Computed values

We ran r2SCAN+rVV10 on the band of the antisymmetric deformation of CH3 bonded to C (2 modes per cell) at the reacting site after the step Si-H* + Si(nPr)(OMe)3 → Si-Si(nPr)(OMe)2* + MeOH on Si(100)-(2×1), with one H on each dimer atom (1.2 nm² cell) (remark: the product may have lower forms) and found that its proportion of the band due to the named motion is 80 %.